DFT results

compound & symmetry & method & result \\
\hline
Fe₁₀TbV₂ & Immm & r2SCAN meta-GGA & volumetric mass density 7.79 g/cc; formation energy with respect to competing phases 61 meV per atom; electronic density of states at the Fermi level N(E_F) 0.53 per eV per atom \\
AlPdTm & Pnma & r2SCAN meta-GGA & volumetric mass density 8.77 g/cc; formation energy with respect to competing phases -51 meV per atom; electronic density of states at the Fermi level N(E_F) 0.39 per eV per atom \\
Rb2NaMnF6 & I4/mmm & r2SCAN+U & volumetric mass density 4.01 g/cc; formation energy with respect to competing phases -34 meV per atom \\
Y3IrAl3Ge2 & P-62m & r2SCAN meta-GGA & volumetric mass density 6.42 g/cc; formation energy with respect to competing phases -16 meV per atom; atomization energy per atom 5.21 eV per atom; electronic density of states at the Fermi level N(E_F) 0.24 per eV per atom \\